HISS run on regular Si-Si bond with added H and OH near the interface of SiO2 on Si0.5Ge0.5(001) strained to Si, 1.6 Å into the Si0.5Ge0.5 from interface 1 (remark: one site in one model; a lower structure may be missing; its depth differs with its charge; not checked against measurements) finished: passivation reaction energy (negative if exothermic) exchanging atoms with H2 molecules and O2 molecules at a Fermi level at mid-gap of Si0.5Ge0.5 = -2.99 eV, passivation reaction energy (negative if exothermic) from H2O (Fermi level at mid-gap of Si0.5Ge0.5) = -0.23 eV